Simulation summary

elementary step CH₃C(CH₂)NH₂* → CH₂C(CH₂)NH₂* + H* on β-Mo₂N(001) (Mo/N termination)
functional: optB88-vdW//rev-vdW-DF2
remark: the same calculation in rev-vdW-DF2 missed its lab check
activation energy from the adsorbed reactant: 0.51 eV
transition-state energy relative to the gas-phase reactant: -1.64 eV